{"compound": "AuNi3", "space_group": "I4/mmm", "method": "DFT-PBEsol", "DOS near EF (about ±0.4 eV) [states/eV per atom]": 1.515, "electron spin polarization in an energy window around EF [%]": -58.58, "maximum spin magnetic moment on a single atom [μB]": 0.541}
{"compound": "Nb4AuSiC2", "space_group": "P-6m2", "method": "AM05", "DOS near EF (about ±0.4 eV) [states/eV per atom]": 0.499}
{"compound": "GeSi2Ti3Zr3", "space_group": "P31m", "system": "substitutional Ta on the Ti site (Ta_{Ti}), on 1 of 9 sublattice sites", "method": "optPBE-vdW", "DOS near EF (about ±0.4 eV) [states/eV per atom]": 0.730}
{"compound": "MgPt3", "space_group": "Cmmm", "system": "substitutional Ag on the Pt site (Ag_{Pt}) (next to 4 Mg and 8 Pt), 4.17% Ag substitution", "method": "BEEF-vdW", "DOS near EF (about ±0.4 eV) [states/eV per atom]": 0.649}
{"compound": "Bi3Y4", "space_group": "I-43d", "method": "DFT-r2SCAN", "DOS near EF (about ±0.4 eV) [states/eV per atom]": 0.936}
{"compound": "O9ScSr3Ta2", "space_group": "P-3m1", "system": "substitutional K on the Sr site (K_{Sr}) (site 2 of 2), on 1 of 6 sublattice sites", "method": "DFT-HSE06", "DOS near EF (about ±0.4 eV) [states/eV per atom]": 0.140}
{"compound": "Ag2Au10La", "space_group": "P-1", "method": "r²SCAN+rVV10", "DOS near EF (about ±0.4 eV) [states/eV per atom]": 0.284}
{"compound": "Br3Tc", "space_group": "Pmmn", "system": "neutral missing Br atom (v_{Br}) (site 1 of 4), 32-atom simulation cell", "method": "DFT-HSE06", "remark": "doubtful: the run may have ended in a false, metastable or unconverged electronic or spin state", "DOS near EF (about ±0.4 eV) [states/eV per atom]": 0.513}